Calculated properties

PBEsol ΔSCF on r2SCAN+rVV10 geometries gives a Cl atom (bonded to Ga of the surface; accepting 3 H bonds from O) of reacted SiMe3Cl (split into C3H9Si (on O) and Cl (on Ga)) on (010) β-Ga<sub>2</sub>O<sub>3</sub> hydroxylated to 5.8 bridging and 5.8 terminal OH/nm² (at a coverage of 0.73/nm²) (remark: not checked against measurements; other products may be lower) a Cl 2p3/2 core-electron binding energy (CEBE) shift referenced to Cl attached to Si in an isolated Si(CH3)3Cl molecule of -1.89 eV. PBEsol ΔSCF on r2SCAN+rVV10 geometries gives a Cl atom (bonded to Si of the surface) of reacted BCl3 (split into BCl2 (on Si) and Cl (on Si)) on bare Si(111), with adatoms and rest atoms (2×2) (coverage 0.65 per nm²) (remark: not checked against measurements; the real surface's full reconstruction is left out; other products may be lower) a Cl 2p3/2 binding energy shift relative to Cl bonded to B in gas-phase BCl<sub>3</sub> of -2.88 eV.